Calculated properties

Crystal; System; Functional; Remark; Result
180° domain wall on the (10-10) plane in wurtzite BN; IDB* running along the zigzag direction; RPA@r2SCAN on r2SCAN+rVV10 geometries; "not checked against measurements; in a short cell, with convergence untested"; domain wall formation energy (DWE) 844 mJ/m²
180° domain wall on the (21-30) plane in wurtzite GaN; an IDB* broken by a kink at every 2.5 cells, which steps forward by shifting these kinks along, with both directions across the polar axis strained by +5%; r2SCAN; not checked against measurements; "domain wall formation energy (DWE) 268.6 mJ/m²; DW migration barrier (whole wall, one step) 149.9 mJ/m²; polarisation change across the domain wall 234.5 μC cm⁻²"
180° DW on (100) in tetragonal BaTiO3; both lattice directions normal to the polar axis strained by -2%; LDA on r2SCAN+rVV10 geometries; not checked against measurements; domain wall formation energy (DWE) 24 mJ/m²
the 180° domain wall on (10-10) in wurtzite Al0.630Sc0.370N; the zigzag inversion boundary IDB*, one random arrangement of 216 sites; LDA on r2SCAN+rVV10 geometries; not checked against measurements; "domain wall formation energy (DWE) 154 mJ/m²; mean barrier for uniform one-step translation of the domain wall without kinks or nuclei 293 mJ/m²"